Calculated properties

crystal; case; method; remark; result
nickel atom in place of scandium at the Σ5 [001](310) symmetric tilt grain boundary in L12 Al₃Sc; Sc substitutional site, 1.9 Å off the boundary plane, 1 solute/1.06 nm²; DFT (r2SCAN); not checked against measurements; segregation energy from a substitutional site in bulk Al3Sc (negative if bound) -0.44 eV
Cu replacing Sc at the coincidence heterointerface of Al₃Sc(111) and the N-terminated (0001) face of WC-prototype TaN; solute coverage 1 atom per 0.87 nm², 1:4 coincidence cell, 0° rotation, TaN strained -1.6% and -1.6%; DFT (r2SCAN); "not checked against measurements; an idealized interface, with no sites tried inside the TaN"; segregation energy from a substitutional site in bulk Al3Sc (negative if bound) (most stable site) -0.56 eV